First-principles data

Q: What does RPBE on r²SCAN+rVV10 geometries give for a lone Pd atom on unsupported monolayer 1H-MoS2 with one S vacancy on the upper face, under 2% in-plane biaxial tension (remark: not checked against measurements)?
A: The energy barrier for penetration through the sheet from above, measured from the landing site is 5.13 eV and the permeation barrier through the sheet from the lower side, relative to the adsorption site where the atom lands is 3.38 eV.

Q: What does r²SCAN+rVV10 give for one Bi atom on free-standing graphene with a single C vacancy whose 3 rim atoms are replaced by N (remark: not checked against measurements; assumes that the spin changes freely)?
A: The permeation barrier across the sheet, referenced to the landing site is 5.64 eV.

Task: estimate the RPBE on r²SCAN+rVV10 geometries result for a lone Mo atom on unsupported monolayer 1H-MoS2 with one S vacancy on the upper face, under 6% in-plane biaxial tension (remark: not checked against measurements; a trap on the path costs more to leave; assumes that the spin changes freely; leaving the opening costs more).
Answer: energy barrier for penetration through the sheet from above, measured from the landing site 0.50 eV and permeation barrier through the sheet from the lower side, relative to the adsorption site where the atom lands 1.23 eV

Task: estimate the RPBE on r²SCAN+rVV10 geometries result for one Re atom on free-standing graphene with a trivacancy (remark: not checked against measurements; leaving the opening costs more).
Answer: permeation barrier across the sheet, referenced to the landing site 0.38 eV

Task: estimate the rev-vdW-DF2 on r²SCAN+rVV10 geometries result for one Ru atom on free-standing monolayer graphene with a single C vacancy at 4% biaxial stretching (remark: not checked against measurements; leaving the opening costs more).
Answer: permeation barrier across the sheet, referenced to the landing site 2.34 eV

Q: What does rev-vdW-DF2 give for single Ca atom on freestanding pristine monolayer 1H-NbS2 (remark: not checked against measurements)?
A: The permeation barrier across the sheet, referenced to the landing site is 4.92 eV.

Q: What does HSE06+rVV10 on r²SCAN+rVV10 geometries give for one Fe atom on free-standing monolayer 1H-MoS2 with Re in place of one Mo (remark: not checked against measurements)?
A: The permeation barrier across the sheet, referenced to the landing site is 1.82 eV.

Task: estimate the rev-vdW-DF2 on r²SCAN+rVV10 geometries result for one In atom on free-standing graphene with a 21.8° tilt boundary of pentagons and heptagons (remark: not checked against measurements).
Answer: permeation barrier across the sheet, referenced to the landing site 8.93 eV

Q: What does RPBE on r²SCAN+rVV10 geometries give for one Na atom on free-standing monolayer h-BN with an isolated B vacancy, rim-substituted by 3 O atoms (remark: not checked against measurements)?
A: The permeation barrier across the sheet, referenced to the landing site is 3.40 eV.

Task: estimate the r²SCAN+rVV10 result for single Au atom on freestanding pristine monolayer 1H-MoSe2 (remark: not checked against measurements).
Answer: permeation barrier across the sheet, referenced to the landing site 3.76 eV

Task: estimate the rev-vdW-DF2 on r²SCAN+rVV10 geometries result for one Mo atom on a perfect, vacancy-free 1T-ZrS2 ML sheet (freestanding) (remark: not checked against measurements).
Answer: permeation barrier across the sheet, referenced to the landing site 2.36 eV

Q: What does HSE06+rVV10 on r²SCAN+rVV10 geometries give for Au single atom on defective free-standing 1H-MoS2 monolayer with a four-atom vacancy (1 Mo + 3 neighbouring S) cut from the upper side (remark: not checked against measurements; a trap on the path costs more to leave; from below, a trap on the path costs more to leave; leaving the opening costs more)?
A: The energy barrier for penetration through the sheet from above, measured from the landing site is 0.17 eV and the permeation barrier through the sheet from the lower side, relative to the adsorption site where the atom lands is 0.10 eV.

Task: estimate the HSE06+rVV10 on r²SCAN+rVV10 geometries result for single W atom on freestanding pristine hexagonal bilayer SiO2 (remark: not checked against measurements; the top is a crossing of two electronic states; a lower site may be missing; a trap on the path costs more to leave; assumes that the spin changes freely).
Answer: permeation barrier across the sheet, referenced to the landing site 1.38 eV

Task: estimate the RPBE on r²SCAN+rVV10 geometries result for single Sn atom on freestanding 1H-WS2 monolayer with two adjacent S column vacancies (four S atoms missing) (remark: not checked against measurements).
Answer: permeation barrier across the sheet, referenced to the landing site 3.97 eV

Q: What does rev-vdW-DF2 give for Mo adatom on free-standing O-doped 1H-TaS2 monolayer (one upper-face S replaced by O) (remark: not checked against measurements; from below, a trap on the path costs more to leave)?
A: The energy barrier for penetration through the sheet from above, measured from the landing site is 2.45 eV and the permeation barrier through the sheet from the lower side, relative to the adsorption site where the atom lands is 2.25 eV.

Q: What does rev-vdW-DF2 give for one lithium atom on free-standing monolayer 1H-TaS2 with one tantalum vacancy (remark: not checked against measurements; a trap on the path costs more to leave)?
A: The permeation barrier across the sheet, referenced to the landing site is 0.26 eV.

Q: What does RPBE on r²SCAN+rVV10 geometries give for Mo adatom on a free-standing 1H-WSe2 monolayer containing a single top-layer Se vacancy (remark: not checked against measurements; the top is a crossing of two electronic states; from below, a trap on the path costs more to leave)?
A: The energy barrier for penetration through the sheet from above, measured from the landing site is 3.50 eV and the permeation barrier through the sheet from the lower side, relative to the adsorption site where the atom lands is 0.69 eV.

Q: What does r²SCAN+rVV10 give for one Mn atom on free-standing monolayer 1H-MoSe2 with two Se vacancies, one in each face and as close as they can be (remark: not checked against measurements; the top is a crossing of two electronic states; assumes that the spin changes freely)?
A: The permeation barrier across the sheet, referenced to the landing site is 2.24 eV.

Task: estimate the r²SCAN+rVV10 result for one Ru atom on a perfect, vacancy-free 1T-PtSe2 ML sheet (freestanding) (remark: not checked against measurements; may not be converged; a trap on the path costs more to leave).
Answer: permeation barrier across the sheet, referenced to the landing site 0.51 eV

Task: estimate the r²SCAN+rVV10 result for one Fe atom on a perfect, vacancy-free 1T-PtS2 ML sheet (freestanding) (remark: not checked against measurements; a trap on the path costs more to leave; assumes that the spin changes freely).
Answer: permeation barrier across the sheet, referenced to the landing site 0.92 eV

Q: What does r²SCAN+rVV10 give for one Ir atom on free-standing monolayer h-BN with a single B vacancy (remark: not checked against measurements; leaving the opening costs more)?
A: The permeation barrier across the sheet, referenced to the landing site is 2.18 eV.

Q: What does rev-vdW-DF2 on r²SCAN+rVV10 geometries give for single Ta atom on freestanding pristine monolayer 1H-MoTe2 (remark: not checked against measurements; the top is a crossing of two electronic states; a trap on the path costs more to leave; assumes that the spin changes freely)?
A: The permeation barrier across the sheet, referenced to the landing site is 0.27 eV.

Task: estimate the RPBE on rev-vdW-DF2 geometries result for one Ni atom on free-standing monolayer 1H-TaS2 with O in place of one S of the upper face (remark: not checked against measurements).
Answer: energy barrier for penetration through the sheet from above, measured from the landing site 1.88 eV and permeation barrier through the sheet from the lower side, relative to the adsorption site where the atom lands 2.39 eV

Q: What does RPBE on r²SCAN+rVV10 geometries give for one K atom on a free-standing octahedral (1T) HfSe2 monolayer missing one Se atom from the upper face and a nearest Se atom from the lower face (remark: not checked against measurements; the empty opening is metastable)?
A: The permeation barrier across the sheet, referenced to the landing site is 2.38 eV.

Task: estimate the HSE06+rVV10 on r²SCAN+rVV10 geometries result for single Ga atom on freestanding 1H-MoS2 monolayer with two adjacent S column vacancies (four S atoms missing) (remark: not checked against measurements; leaving the opening costs more).
Answer: permeation barrier across the sheet, referenced to the landing site 0.94 eV

Q: What does RPBE on r²SCAN+rVV10 geometries give for one K atom on free-standing monolayer h-BN with a 21.8° tilt boundary of pentagons and heptagons, with B-B bonds (remark: not checked against measurements)?
A: The energy barrier for penetration through the sheet from above, measured from the landing site is 8.12 eV and the permeation barrier through the sheet from the lower side, relative to the adsorption site where the atom lands is 7.88 eV.

Task: estimate the RPBE on r²SCAN+rVV10 geometries result for Pt/1H-MoS2 free-standing monolayer with two adjacent top-face S monovacancies (one Pt atom) (remark: not checked against measurements).
Answer: energy barrier for penetration through the sheet from above, measured from the landing site 4.47 eV and permeation barrier through the sheet from the lower side, relative to the adsorption site where the atom lands 2.01 eV

Q: What does r²SCAN+rVV10 give for InSe monolayer, free-standing, with one top-side Se point vacancy and one W atom (remark: not checked against measurements; may not be converged; a trap on the path costs more to leave; from below, a trap on the path costs more to leave; the highest hop lies on one face, not in the crossing; assumes that the spin changes freely; leaving the opening costs more)?
A: The energy barrier for penetration through the sheet from above, measured from the landing site is 1.52 eV and the permeation barrier through the sheet from the lower side, relative to the adsorption site where the atom lands is 0.65 eV.

Q: What does r²SCAN+rVV10 give for single Zn atom on defective monolayer h-BN (free-standing, single B vacancy) (remark: not checked against measurements; leaving the opening costs more)?
A: The permeation barrier across the sheet, referenced to the landing site is 0.60 eV.

Q: What does rev-vdW-DF2 give for Fe adatom on free-standing O-doped 1H-TaS2 monolayer (one upper-face S replaced by O) (remark: not checked against measurements; the path crosses beside the opening; assumes that the spin changes freely)?
A: The energy barrier for penetration through the sheet from above, measured from the landing site is 2.13 eV, the permeation barrier through the sheet from the lower side, relative to the adsorption site where the atom lands is 2.32 eV and the cross-layer diffusion barrier from the global-minimum site is 2.48 eV.

Task: estimate the r²SCAN+rVV10 result for one Ta atom on free-standing monolayer h-BN with an isolated B vacancy, rim-substituted by 3 O atoms (remark: not checked against measurements; a trap on the path costs more to leave; assumes that the spin changes freely).
Answer: permeation barrier across the sheet, referenced to the landing site 0.90 eV

Q: What does r²SCAN+rVV10 give for lone Hf adatom on a suspended 1H-MoS2 sheet, one layer thick, with a 21.8° tilt boundary of pentagons and heptagons with Mo-Mo bonds (remark: not checked against measurements; leaving the opening costs more)?
A: The permeation barrier across the sheet, referenced to the landing site is 1.56 eV.